First-principles data

When lanthanum replacing indium (LaIn) in InAs (neutral charge state) is calculated with HSE06 (remark: from a small supercell, whose images affect the defect strongly), the La–As distance to the 4 nearest As neighbors is 2.87 Å and the k_stretch(La–As) for the 4 nearest As atoms is 5.8 eV/Å².